Simulation summary

Pt2FeGe (space group Fmmm) by r2SCAN meta-GGA => volume 14.5 Å³/atom
orthorhombic Ag2BaGeS4 (space group I222, orthorhombic) by r2SCAN shifted to the HSE06 gap => calculated onset above band gap 1.37 eV, onset of direct absorption at 10 per μm 3.58 eV, direct absorption at 589 nm 0.13 per μm, efficiency of an ideal solar cell 0.5 μm thick by direct absorption 5.9 %
trigonal SnCdCaF6 (space group P312, trigonal) by r2SCAN meta-GGA => calculated least direct gap 3.66 eV, calculated band gap with spin-orbit coupling 3.49 eV
hexagonal BiAu2Sr2As (space group P-6m2, hexagonal) by r2SCAN+rVV10 => formation energy -0.90 eV/atom
rhombohedral TeSe2 (space group R-3m, rhombohedral) by HSE06 hybrid DFT => calculated band gap 0.41 eV
orthorhombic MnCeRbO4 (space group Imma, orthorhombic) by r2SCAN+U => hole mass (along a) 0.78 m_e, hole mass (along c) 12 m_e, hole mass (along b) 16 m_e
triclinic C14H16CuN4O5 (space group P-1, triclinic) by r2SCAN+rVV10 => nearest neighbours (N–H) 1.01 Å, nearest neighbours (H–C) 1.08 Å, nearest neighbours (C–O) 1.26 Å, nearest neighbours (N–C) 1.32 Å, nearest neighbours (C–C) 1.38 Å, nearest neighbours (Cu–O) 1.96 Å
Ba3AsP2 (space group P-62m) by r2SCAN+rVV10 => electrons per atom (filled shells, P 3p) 4.5, band centre from the valence band top (filled shells, P 3p) -1.69 eV
Ba3Ir2NbO9 (space group P63/mmc) by r2SCAN meta-GGA => formation energy -2.37 eV/atom
C18H26N2O20Yb2 (space group P-1) by r2SCAN+rVV10 => electrons per atom (filled shells, Yb 4f) 13, band centre from the valence band top (filled shells, Yb 4f) -1.24 eV, electrons per atom (filled shells, C 2p) 2.5, band centre from the valence band top (filled shells, C 2p) -4.86 eV, electrons per atom (filled shells, O 2p) 4.8, band centre from the valence band top (filled shells, O 2p) -3.15 eV
CuCo11O16 (space group P2/m) by r2SCAN+U => elastic constant (C46) 3.2 GPa
trigonal Bi2K2CsBr9 (space group P321, trigonal) by r2SCAN+rVV10 => electron mass (in the ab plane) 0.42 m_e, electron mass (along c) 0.48 m_e
orthorhombic AlNiPd2 (space group Fmmm, orthorhombic) by r2SCAN meta-GGA => nearest neighbours (Ni–Al) 2.51 Å, nearest neighbours (Pd–Al) 2.60 Å
tetragonal Zn11Nd (space group I41/amd, tetragonal) by r2SCAN meta-GGA => states at the Fermi level per eV per atom of its element (Nd 5d) 0.76, states at the Fermi level per eV per atom of its element (Zn 3d) 0.006
orthorhombic InScO2Cl2 (space group Pmm2, orthorhombic) by r2SCAN+rVV10 => electron effective mass 0.55 m_e
tetragonal V2PuCaO8 (space group I-4m2, tetragonal) by r2SCAN+U => electrons per atom (filled shells, O 2p) 4.8, band centre from the valence band top (filled shells, O 2p) -2.08 eV
hexagonal YF3 (space group P63cm, hexagonal) by HSE06 hybrid DFT => calculated least direct gap 10.10 eV, calculated band gap with spin-orbit coupling 10.07 eV
La2YRhAl3Si2 (space group Amm2) by r2SCAN meta-GGA => electrons per atom (filled shells, Rh 4d) 8.3, band centre from the Fermi level (filled shells, Rh 4d) -2.70 eV, electrons per atom (filled shells, Al 3p) 2.1, band centre from the Fermi level (filled shells, Al 3p) -3.10 eV, electrons per atom (filled shells, Si 3p) 2.9, band centre from the Fermi level (filled shells, Si 3p) -2.47 eV
monoclinic La2C2O (space group C2/c, monoclinic) by r2SCAN meta-GGA => colour CIELAB (L*) 66, colour CIELAB (a*) 4, colour CIELAB (b*) 22, colour CIELAB (C*) 22
orthorhombic NiMoGe (space group Pnma, orthorhombic) by r2SCAN meta-GGA => quadrupole coupling size (Ni) 4.99 MHz, highest NQR line (Ni) 2.67 MHz, field gradient Vzz (Ge) 2.11 ×10²¹ V/m², field gradient's asymmetry (Ge) 0.39, quadrupole coupling size (Ge) 10.0 MHz, highest NQR line (Ge) 1.65 MHz
tetragonal Zn4CuHf (space group P4/mmm, tetragonal) by r2SCAN meta-GGA => electrons per atom (filled shells, Hf 5d) 3.7, band centre from the Fermi level (filled shells, Hf 5d) -1.88 eV, electrons per atom (filled shells, Cu 3d) 9.8, band centre from the Fermi level (filled shells, Cu 3d) -3.41 eV, electrons per atom (filled shells, Zn 3d) 10, band centre from the Fermi level (filled shells, Zn 3d) -7.70 eV
orthorhombic IrSc4Te (space group Pnma, orthorhombic) by r2SCAN meta-GGA => resistivity times mean free path along worst axis 69.9 ×10⁻¹⁶ Ω m²
La2AgGa (space group Fm-3m) by r2SCAN meta-GGA (remark: metallic, and in good metals electrons carry most of the heat) => bulk over shear modulus 2.88, longitudinal sound speed 3.39 km/s, transverse sound speed 1.65 km/s, mean sound speed 1.85 km/s, Debye temperature 183 K, minimum lattice thermal conductivity 0.41 W/(m K)
tetragonal ZrInTe (space group P4/nmm, tetragonal) by r2SCAN meta-GGA => formation energy -0.69 eV/atom